Calculated properties

At the r2SCAN+D3(BJ)-ATM+SOC level, Li substituting for Mg (Li_{Mg}) (site 2 of 2) in rhombohedral Mg₂ScWO₆ (space group R3) (1 out of 8) (remark: doubtful: it includes the strain energy of another functional's geometry) shows a substitution energy E_sub of 0.0 eV.